## In vacancy near the pseudomorphic In0.5Ga0.5As/InP(001) interface, d = 2.2 Å from interface 1 into In0.5Ga0.5As, NN: 4 As
DFT-HSE06 results
remark: one site in one model; a metastable level; a broken-symmetry spin state; this method missed its lab check
ε_vert(-1→-2) − E_VBM(In0.5Ga0.5As): 0.51 eV
E(q = -2, geometry of q = -1) − E(q = -2, relaxed geometry): 0.16 eV
ε_vert(-2→-1) − E_VBM(In0.5Ga0.5As): 0.22 eV
E(q = -1, geometry of q = -2) − E(q = -1, relaxed geometry): 0.13 eV
mass-weighted atomic displacement on charge capture or emission, ΔQ (-1/-2): 3.1 amu^½ Å

## Ga vacancy near the interface between Al2O3 and As-terminated In0.5Ga0.5As(001), 2.4 Å into In0.5Ga0.5As from interface 2, lower As-terminated (001) In0.5Ga0.5As against Al2O3, site bonded to 4 As
DFT-HSE06 results
remark: one site in one model; one charge is only metastable; not converged with the cell's size; this method missed its lab check; includes rebonding
ε_vert(-2→-3) − E_VBM(In0.5Ga0.5As): 1.32 eV
E(q = -3, geometry of q = -2) − E(q = -3, relaxed geometry): 0.57 eV
ε_vert(-3→-2) − E_VBM(In0.5Ga0.5As): 0.10 eV
E(q = -2, geometry of q = -3) − E(q = -2, relaxed geometry): 0.64 eV
mass-weighted atomic displacement on charge capture or emission, ΔQ (-2/-3): 17.0 amu^½ Å